DFT results

Ag2InBS4 (I-4, no. 82), (100) surface plane, 5.5 Å thick film
functional: HSE06
calculated energy gap: 2.13 eV

GaAl2PAs2 (Immm, no. 71), (001) surface plane, 11.3 Å thick film
functional: r2SCAN+D3(BJ)
calculated energy gap: 0.00 eV

Pb4SnSTe4 (Cm, no. 8)
functional: HSE03
calculated energy gap: 0.66 eV

FeCoPtNi (R3m, no. 160), (11-20) surface plane, 7.8 Å thick film
functional: vdW-DF-C09
calculated energy gap: 0.00 eV

Tl5Br4I (I4/mmm), (110) surface, 13.3 Å film
functional: HSE06
calculated energy gap: 3.11 eV

ZrIrCu (Cmcm, no. 63)
functional: r²SCAN
calculated energy gap: 0.00 eV

CaCdI4 (C2/m, no. 12), atomically thin sheet, 2 monolayers
functional: HSE06+D3
calculated energy gap: 3.49 eV

V5CoPt4 (P4/mmm, no. 123), (110) surface plane, 5.6 Å thick film
functional: r2SCAN+rVV10
calculated energy gap: 0.00 eV